First-principles data

A Ni substitutional on Ta in WC-type TaN was studied in r²SCAN (remark: not checked against measurements), where its relaxation volume equals -2.5 Å^3, its slope of the defect formation energy versus biaxial strain in the (001) plane (tensile positive) equals 16 meV/% and its slope of defect formation energy vs. axial tensile strain, uniaxial stress in the [100] direction equals 6 meV/%.
Ti on Al's site in wurtzite AlN (P63mc) (net spin 0 μB at charge +1 and 1 μB at charge 0) was studied in r²SCAN (remark: such values missed their lab check), where its energy released on relaxing charge state +1 from the equilibrium geometry of charge state 0 to its own equals 0.80 eV, its Huang-Rhys parameter for charge state +1, from the relaxed geometry of charge state 0 equals 10, its effective phonon energy at charge +1, +1/0 configuration coordinate equals 72 meV, its energy released on relaxing charge state 0 from the equilibrium geometry of charge state +1 to its own equals 0.79 eV, its Huang-Rhys parameter for charge state 0, from the relaxed geometry of charge state +1 equals 11 and its effective phonon energy at charge 0, +1/0 configuration coordinate equals 67 meV.